DFT results

Crystal; Symmetry; Theory; Result
chalcopyrite LiGaTe2; I-42d; DFT-PBEsol; orientationally averaged effective hole mass (harmonic average) 0.332 m0
Sn5GeN8; R-3m; DFT-PBEsol; "orientationally averaged effective hole mass (harmonic average) 0.790 m0; modulus of rigidity (Hill average) 102.0 GPa; Hill-averaged Young's modulus 257.7 GPa; ω_max(Γ) of the simulation cell 740.9 cm-1; mixing enthalpy with respect to Fd3̄m Ge₃N₄ and Fd3̄m Sn₃N₄ 32.91 meV/atom; polycrystalline Poisson's ratio ν (Hill average) 0.264"